the gas-phase reaction InMe2Cl → InMeCl + Me was studied in PBE0-D3(BJ), where its In-C distance to the leaving ligand in the reactant equals 2.135 Å, its total Wiberg-Mayer bond order to the leaving ligand equals 0.86, its relaxed force constant of the bond that breaks equals 200 N/m, its Bader charge on the leaving ligand in the reactant equals -0.33 e and its electronic dissociation energy to unrelaxed fragments equals 299 kJ/mol.

Within PBE0-D3(BJ), the gas-phase reaction InMe3(CO) → InMe3 + CO is found to have a In-C distance to the leaving ligand in the reactant of 2.736 Å, a total Wiberg-Mayer bond order to the leaving ligand of 0.29, a relaxed force constant of the bond that breaks of 13 N/m, a Bader charge on the leaving ligand in the reactant of 0.02 e and an electronic dissociation energy to unrelaxed fragments of 23 kJ/mol.

the gas-phase reaction InMe2(Me-amd) → InMe(Me-amd) + Me (Me-amd: N,N'-dimethylacetamidinato) was studied in PBE0-D3(BJ), where its In-C distance to the leaving ligand in the reactant equals 2.154 Å, its total Wiberg-Mayer bond order to the leaving ligand equals 0.84, its relaxed force constant of the bond that breaks equals 191 N/m, its Bader charge on the leaving ligand in the reactant equals -0.40 e and its electronic dissociation energy to unrelaxed fragments equals 311 kJ/mol.

Within PBE0-D3(BJ), the gas-phase reaction InCl2(dmp) → InCl2 + dmp (dmp: 3-dimethylaminopropyl) is found to have a In-C distance to the leaving ligand in the reactant of 2.157 Å, a In-N distance to the leaving ligand in the reactant of 2.352 Å, a total Wiberg-Mayer bond order to the leaving ligand of 1.15, a Bader charge on the leaving ligand in the reactant of -0.20 e and an electronic dissociation energy to unrelaxed fragments of 384 kJ/mol.

Within PBE0-D3(BJ), the gas-phase reaction In(nBu)Cl2 → InCl2 + nBu is found to have a In-C distance to the leaving ligand in the reactant of 2.146 Å, a total Wiberg-Mayer bond order to the leaving ligand of 0.85, a relaxed force constant of the bond that breaks of 187 N/m, a Bader charge on the leaving ligand in the reactant of -0.22 e and an electronic dissociation energy to unrelaxed fragments of 281 kJ/mol.

the gas-phase reaction InMe2(CH2SiMe3) → InMe2 + CH2SiMe3 was studied in PBE0-D3(BJ), where its In-C distance to the leaving ligand in the reactant equals 2.168 Å, its total Wiberg-Mayer bond order to the leaving ligand equals 0.82, its relaxed force constant of the bond that breaks equals 176 N/m, its Bader charge on the leaving ligand in the reactant equals -0.42 e and its electronic dissociation energy to unrelaxed fragments equals 310 kJ/mol.

Within PBE0-D3(BJ), the gas-phase reaction InH2Ph → InH2 + Ph is found to have a In-C distance to the leaving ligand in the reactant of 2.140 Å, a total Wiberg-Mayer bond order to the leaving ligand of 0.86, a relaxed force constant of the bond that breaks of 208 N/m, a Bader charge on the leaving ligand in the reactant of -0.41 e and an electronic dissociation energy to unrelaxed fragments of 326 kJ/mol.

Within PBE0-D3(BJ), the gas-phase reaction InMe2Ph → InMe2 + Ph is found to have a In-C distance to the leaving ligand in the reactant of 2.155 Å, a total Wiberg-Mayer bond order to the leaving ligand of 0.82, a relaxed force constant of the bond that breaks of 195 N/m, a Bader charge on the leaving ligand in the reactant of -0.45 e and an electronic dissociation energy to unrelaxed fragments of 324 kJ/mol.

the gas-phase reaction In(nPr)Cl2 → InCl2 + nPr was studied in PBE0-D3(BJ), where its In-C distance to the leaving ligand in the reactant equals 2.147 Å, its total Wiberg-Mayer bond order to the leaving ligand equals 0.85, its relaxed force constant of the bond that breaks equals 187 N/m, its Bader charge on the leaving ligand in the reactant equals -0.22 e and its electronic dissociation energy to unrelaxed fragments equals 279 kJ/mol.